According to rVV10, ordered In0.5Al0.5O (Cm) has an O-site bond length averaged over the 2 nearest neighbours of 1.792 Å.
At the GGA-PBEsol level, BCuOSe (Cc) shows an O-site bond length averaged over the 2 nearest neighbours of 1.402 Å.